Simulation summary

When YSn₂ (space group #63) (after r2SCAN structural relaxation, unit cell with c < a < b) is calculated with LAK, the ballistic conductance per area (across the (111) plane) is 0.476 ×10¹⁵ S/m². We ran harmonic transition-state theory on rev-vdW-DF2 on the decomposition of chemisorbed or physisorbed NiF₂ to surface-bound NiF and F on Ni/Si-terminated NiSi(111) (remark: this method missed its lab check on barriers; a bond is so stretched that an adsorbate may be little more than its pieces; the saddle has no imaginary mode on a rigid slab; the surface itself rearranges; the barrier may be too low, as DFT didn't follow the whole path) and found that its log10 of the backward rate constant in s⁻¹ (300 °C, per site at unit coverages) is 1.1. We ran ωB97M-V/SMD//B3LYP-D4 on the first intermediate in the aqueous oxidation of the Ge-Si bond of Ge(SiH3)(OH)2-SiH3 (a cluster model of SiGe) by H2O2 with NH3 (3 further explicit waters, etchant at 1 mol/L, its parts already together, multistep oxidation; at this point: with the bond whole) and found that its Ge-Si Wiberg bond order (bond to the leaving group) is 0.47, its intrinsic atomic orbital charge on the central Ge is 0.55 e and its intrinsic atomic orbital charge on the leaving Si is 0.81 e. When an In atom (bonded to 5 O; to 6 O without the defect; 3.83 Å from the defect) at interstitial H (charge -1; as H on metal; nearest metals In at 1.9 Å, In at 2.0 Å, Ga at 2.8 Å, Ga at 3.2 Å and In at 3.4 Å) in a-InGaO (In:Ga = 3:1) is calculated with HSE06 on r2SCAN geometries (remark: such values missed their lab check, which had only other elements; a learned potential made the glass; usually not the lowest form at this charge), the quadrupole coupling C_Q of ¹¹⁵In is 136 MHz. We ran r2SCAN+rVV10 on epitaxial Co strained to the in-plane lattice of Au(111) (remark: this method missed its lab check on wetting) and found that its binding energy per atom of the first monolayer against free atoms (positive if bound) is 3.83 eV and its energy per atom to bury the first monolayer under the substrate's top layer is -0.61 eV. When O_i defect in amorphous In-Ga oxide, cation ratio In:Ga = 1:5 (site relaxing to a peroxide at q = 0, d(O–Ga) = 1.97, 2.01 Å on the first O and 1.92, 2.02 Å on the second, EF = E_CBM, μ_O = ½E(O₂)) is calculated with HSE06 hybrid DFT (remark: a learned potential made the glass; not checked against measurements, and a related check on crystals missed; one site in one model), the formation energy (charge 0) is 0.98 eV and the formation energy (charge -2) is -1.57 eV. When a Zn atom (neighbours O at 1.93, 1.96, 1.99 and 2.11 Å; H at 1.72 Å; nearest metal Ga at 2.67 Å; 1.72 Å from the defect) at interstitial H (charge 0; as H on metal; nearest metals Zn at 1.7 Å, Zn at 1.7 Å, Ga at 3.0 Å, Zn at 3.3 Å and In at 3.4 Å) in low-density non-crystalline InGaZnO₄ (mass density 5.53 g/cm³) is calculated with LAK on r2SCAN geometries (remark: a learned potential made the glass; the structure isn't a minimum in HSE06; this form is never the stable one in HSE06), the net s spin on the atom (in its PAW sphere) is -0.010 electrons, the net p spin on the atom (in its PAW sphere) is 0.000 electrons and the net d spin on the atom (in its PAW sphere) is 0.085 electrons. We ran r2SCAN+rVV10 on rescaled rev-vdW-DF2 geometries on Ta in place of one Cu atom 1.2 Å below the Cu(110) surface (remark: the same calculation in rev-vdW-DF2 missed its lab check on pure metals) and found that its substitution energy (Ta taken from solid Ta, Cu returned to solid Cu) is 1.20 eV and its segregation energy (from the like site 3.7 Å deep, negative if this site is favored) is -0.14 eV. We ran PBE0-D3(BJ) on gaseous Pt(CH3)2(CO)2 and found that its shortest Pt-C distance (centre to ligand) is 1.916 Å, its longest Pt-C distance (centre to ligand) is 2.083 Å, its intrinsic atomic orbital charge on the central Pt is 0.74 e and its Bader charge on the central Pt is 0.50 e. We ran r2SCAN meta-GGA on (Mg, Hf)-codoped w-AlN with Mg on 8.33% and Hf on 8.33% of cation sites ((0001) thin film under -3% biaxial strain, one quasirandom Al₄₀Mg₄Hf₄N₄₈ supercell, monodomain state) (remark: the same calculation in r2SCAN+rVV10 missed its lab check) and found that its piezoelectric constant d33,f of a clamped film (along its normal) is 3.23 pm/V. When the reaction Ti(N(CH3)2)(Cp)* → Ti(Cp)* + N(CH3)2* on N/Ti-terminated TiN(100) is calculated with harmonic transition-state theory on RPBE//rev-vdW-DF2 (remark: the saddle has no imaginary mode on a rigid slab), the log10 of the forward rate constant in s⁻¹ (200 °C) is -2.3, the log10 of the forward rate constant in s⁻¹ (300 °C) is 0.5, the log10 of the forward rate constant in s⁻¹ (400 °C) is 2.4 and the log10 of the backward rate constant in s⁻¹ (300 °C, per site at unit coverages) is 6.7. We ran optB86b-vdW on an antiparallel bilayer of PtS2 sliding from AbC AcB to AbC BaC stacking (at +2% biaxial strain, sites lettered from the bottom, anions in capitals) (remark: not checked against measurements; sensitive to the choice of valence shells) and found that its energy of a shear domain wall (Frenkel-Kontorova model) is 0.961 eV/nm, its energy of a tensile domain wall (Frenkel-Kontorova model) is 1.545 eV/nm and its width of a tensile domain wall (Frenkel-Kontorova model) is 4.83 nm.